Calculated properties

When C32H30O8S2 in P-1, No. 2 (at 1 GPa) is calculated with PBEsol+D3(BJ), the hole mass (harmonic mean over directions) is 5.253 m_e. We ran AM05 on Na4Au2I5Cl in C2/m and found that its hole mass (harmonic mean over directions) is 0.684 m_e. When HgGaBr4 in P-1, No. 2 is calculated with rev-vdW-DF2, the hole mass (harmonic mean over directions) is 1.155 m_e. When Nb2O5 (diniobium pentoxide) in P-1, No. 2 is calculated with LMBJ (remark: doubtful), the hole mass (harmonic mean over directions) is 1.329 m_e.